formula & space group & system & functional & remark & formation energy [eV/atom] \\
\hline
Sn5SiN8 & R-3m & - & DFT-PBEsol & - & -0.06 \\
RhCo$_{6}$ & C2/m, no. 12 & - & DFT-PBEsol & - & 0.05 \\
Bi3InSe6 & R-3m & R-3m order with 0% unlike pairs & rev-vdW-DF2 & - & -0.41 \\
BaRuO$_{3}$ & P2$_{1}$/m, no. 11 & - & DFT-HSE06 & - & -1.67 \\
Pd$_{2}$AuAl & P4/mmm, no. 123 & - & SOGGA & - & -0.62 \\
WGaBr6 & F-43m & - & PBEsol+SOC & - & -0.57 \\
SrMg$_{5}$Bi$_{4}$ & P$\bar{3}$m1, no. 164 & - & revTPSS & doubtful: it includes the strain energy of another functional's geometry & -0.43 \\
Cu$_{3}$AsSeS$_{3}$ & Aem2, no. 39 & - & DFT-HSE06 & doubtful: it includes the strain energy of another functional's geometry & -0.27 \\